Simulation summary

A pair made of substitutional Al on the Sn site and substitutional Nb on the Sn site in rutile SnO₂ (space group P4₂/mnm, #136) was studied in HSE06 hybrid DFT (remark: shallow levels aren't counted), where its maximum stable defect charge q equals 1 e and its lowest stable charge state equals 0 e.

Within r²SCAN+rVV10, a neutral vacant Zn site in Cd₂ZnSe₂S (space group Cmc2₁, #36) (under zinc-rich conditions) is found to have a net magnetic moment change Δμ of 0.0 μB.

The (112) face of YVO₄ (space group Cmcm, #63) (O-terminated, with O beneath) was studied in r2SCAN meta-GGA, where its surface energy γ equals 0.71 J/m^2.

A vacant N site in Ba₅Si₂N₆ (space group P2₁2₁2₁, #19) (Wyck. 4a, frac. coords. 0.16 0.74 0.71) was studied in HSE06 hybrid DFT (remark: further charges may be stable), where its (3+/2+) level relative to the valence band maximum equals 0.85 eV, its (3+/2+) level's depth below the conduction band minimum equals 1.63 eV, its (2+/+) level relative to the valence band maximum equals 1.14 eV and its (2+/+) level's depth below the conduction band minimum equals 1.33 eV.